{"formula": "Y3Ru", "sg": "Pnma", "case": "r2SCAN structure, axes c < a < b", "xc": "GGA-PBEsol", "vF (Fermi-surface average) [×10⁵ m/s]": 2.31}
{"formula": "the reaction Ru(C2H5)Cp(CO)2* + O* → Ru(C2H4)Cp(CO)2* + OH* on Ru(0001) precovered with 7.5 O per nm²", "case": "1.59 nm² cell", "xc": "RPBE//rev-vdW-DF2", "remark": "an adsorbed state may be short-lived", "activation energy relative to the separately adsorbed reactants [eV]": 1.87}
{"formula": "4H-SiC", "sg": "P63mc", "case": "defect pair of a C vacancy and an O-on-C substitution, 4H polytype, charge +1, spin 1/2, on the hexagonal site of C and the quasi-cubic site of C, about Cs symmetry", "xc": "PBEsol on HSE06 geometries", "spin population summed over all C atoms [electrons]": 0.37, "spin population summed over all O atoms [electrons]": 0.00, "spin population summed over all Si atoms [electrons]": 0.64}
{"formula": "cleavage of hydrogen from surface-bound CH3N(CH3)CH2CHN(CH2)CH3, with CH3N(CH3)CH2CHN(CH2)CH2 and H both staying adsorbed, on NiSi2(111) terminated by silicon", "xc": "rev-vdW-DF2", "remark": "this method missed its lab check; the barrier may be too low, as DFT didn't follow the whole path", "forward barrier Ea,fwd, referenced to the adsorbed reactant [eV]": 0.85}
{"formula": "N2O adsorbed on a freestanding graphene sheet", "case": "coverage 0.77 per nm², intact", "xc": "r2SCAN+rVV10", "Ead (negative values indicate attraction to the surface) [eV]": -0.19}
{"formula": "amorphous InGaZnO4 with a low mass density of 5.53 g cm⁻³", "case": "Zn atom (bonded to 4 O; 3.71 Å from the defect) at interstitial H (charge -1; as a hydroxyl; nearest metals Zn at 2.5 Å, Zn at 2.5 Å, Zn at 2.7 Å, Zn at 3.2 Å and Zn at 3.6 Å)", "xc": "LAK on r2SCAN geometries", "remark": "such values missed their lab check; a learned potential made the glass; it may ionize in a larger cell; metals trap two of the electrons, and in HSE06 such forms are almost never as stable as charge +1; includes a lasting rearrangement of the glass", "⁶⁷Zn quadrupole coupling constant (C_Q) [MHz]": 27.8}
{"formula": "sinoite (Si2ON2)", "case": "Co-on-Si substitution", "xc": "DD-RSH-CAM", "remark": "this method missed its lab check on levels", "FWHM at 300 K of the luminescence from hole capture by a centre of charge -2 [eV]": 0.76}
{"formula": "thiophene adsorbed on bare RuAl(110)", "case": "coverage 1.00 per nm², intact", "xc": "rev-vdW-DF2", "remark": "at best metastable, as a reacted form is lower in r2SCAN+rVV10", "shortest adsorbate–surface S–Ru distance [Å]": 2.36}
{"formula": "the reaction MoF6* + H* → MoF5* + HF* on Si-terminated tetragonal MoSi2(112) precovered with 7.3 H per nm²", "case": "1.24 nm² cell", "xc": "harmonic transition-state theory on optB88-vdW//rev-vdW-DF2", "remark": "the same calculation in rev-vdW-DF2 missed its lab check on clean surfaces' barriers; the surface itself rearranges; the layer rearranges into a higher form than its reference, and a lower one may exist; a ligand has nearly left the adsorbed molecule; a lower path, on which other bonds change too, may exist; may be too fast, as any rise to the separated fragments isn't counted", "log10 of the forward rate constant in s⁻¹ at 200 °C, per site at unit coverages": -10.0, "log10 of the forward rate constant in s⁻¹ at 300 °C, per site at unit coverages": -5.8, "log10 of the forward rate constant in s⁻¹ at 400 °C, per site at unit coverages": -2.9}
{"formula": "beta-Ga2O3", "sg": "C2/m", "case": "C on O's site next to interstitial Ga, charge +1, at a 3-fold site of O and a 4-fold site of Ga, C1 but nearly Cs symmetry, local vibrational mode: the only one", "xc": "PBEsol at r2SCAN's lattice", "remark": "its lab check passed, but had no case like this", "ν_harm [cm⁻¹]": 907}
{"formula": "amorphous In-Ga-Zn oxide (In:Ga:Zn = 1:3:2)", "case": "In atom (bonded to 5 O; 2.49 Å from the defect) at interstitial H (charge +1; as a hydroxyl; nearest metals Zn at 2.5 Å, In at 2.5 Å, Ga at 2.5 Å, Zn at 2.6 Å and In at 2.7 Å)", "xc": "r²SCAN", "remark": "not checked against measurements; a learned potential made the glass; without the cell's charged background, about 0.2 eV higher per unit of positive charge; with the core hole its sign may differ", "In 1s BE shift (initial state only) vs. mean In BE of the defect-free film [eV]": 0.54, "ΔEB(In 1s, initial state) with respect to the same site in the defect-free cell [eV]": 0.23}
{"formula": "NiAl", "sg": "Pm-3m", "case": "(401) surface, unreconstructed, vicinal to Al-ended (100), second lowest-energy edge termination in PBEsol at midway chemical potentials, whose least coordinated atom is Al with 6 neighbours, with 0.5 more Al atoms per period than the crystal and its terraces would have", "xc": "RPBE on rescaled PBEsol geometries", "remark": "not checked against measurements; may include a rearrangement that the flat terrace's cell can't make", "surface energy γ (chemical potentials midway between the pure elements' limits) [J/m²]": 2.03}
{"formula": "the gas-phase reaction ScCl3(NMe3) → ScCl3 + NMe3", "xc": "a collision-limit estimate on ωB97M-V//PBE0-D3(BJ)", "remark": "not checked against measurements", "upper bound on log10(k∞/s⁻¹) at 200 °C": -1.0, "upper bound on log10(k∞/s⁻¹) at 300 °C": 2.4, "upper bound on log10(k∞/s⁻¹) at 400 °C": 4.7}
{"formula": "β-Si3N4(0001) with 6.0 F and 6.0 NH per nm²", "case": "etch step (*N)2(*NH)SiF + CH3F(g) → (*N)2SiF2 + *NH(CH3) (CH3F breaking the Si-N back bond (to *NH)), 1.50 nm² cell", "xc": "r2SCAN+rVV10", "barrier ZPE correction (referenced to the adsorbed initial state) [eV]": -0.03, "ΔZPE (separated reactants → TS) [eV]": 0.01, "ΔZPE_ads (before reaction) [eV]": 0.04, "change in zero-point energy from the separated reactants to the product [eV]": 0.12}
{"formula": "clean (110) surface of molybdenum", "case": "reaction MoO2Cl2 → MoO2Cl* + Cl* at a full inhibitor layer of HCOOH (bound by HCOOH → CHO2* + ½ H2; 7.2 per nm²), 1.54 nm² cell", "xc": "optB88-vdW//r2SCAN+rVV10", "remark": "not checked against measurements; the top may be a constrained point on the way into the layer", "ETS − E(separated reactants) [eV]": 0.75}
{"formula": "a-HfO2 (6.7 OH/nm²)", "case": "BCl3 adsorbed, 1.19 nm² cell", "xc": "rev-vdW-DF2//r2SCAN+rVV10", "remark": "not checked against measurements; includes a surface proton's move; one patch of a glass that a learned potential made", "non-dissociative adsorption energy (negative if bound) [eV]": -1.99}